DFT results

[LAK on r²SCAN geometries] InGaZnO4 (amorphous, quench rate = 3 K/ps), O atom (bonded to 3 In and 1 Ga; 3.73 Å from the defect) at interstitial H (charge -1; as a hydroxyl; nearest metals Ga at 2.4 Å, In at 2.4 Å, Zn at 2.4 Å, In at 2.7 Å and Ga at 3.4 Å) (remark: such values missed their lab check; a learned potential made the glass; metals trap two of the electrons, and in HSE06 such forms are almost never as stable as charge +1; includes a lasting rearrangement of the glass): C_Q(¹⁷O) = 2.69 MHz
[HSE06 on r²SCAN geometries] amorphous phase of In-Ga-Zn-O with 3:1:1 cation stoichiometry, O atom (bonded to 1 In and 2 Zn; 3.20 Å from the defect) at interstitial H (charge +1; as a hydroxyl; nearest metals In at 2.6 Å, In at 2.7 Å, In at 2.8 Å, Ga at 2.8 Å and In at 3.0 Å) (remark: such values missed their lab check; a learned potential made the glass; the sign means little, as η is near 1): C_Q(¹⁷O) = -4.63 MHz
[DFT-r2SCAN] amorphous phase of In-Ga-Zn-O with 3:1:2 cation stoichiometry, O atom (bonded to 1 Ga and 2 Zn at 1.84 to 2.02 Å), defect-free quenched configuration #3 (remark: such values missed their lab check; a learned potential made the glass): C_Q(¹⁷O) = -4.44 MHz, EFG asymmetry parameter η = 0.80
[DFT-r2SCAN] amorphous phase of In-Ga-Zn-O with 1:3:2 cation stoichiometry, O atom (bonded to 1 In, 1 Ga and 1 Zn at 1.85 to 2.05 Å), defect-free quenched configuration #4 (remark: such values missed their lab check; a learned potential made the glass): C_Q(¹⁷O) = 5.83 MHz, EFG asymmetry parameter η = 0.48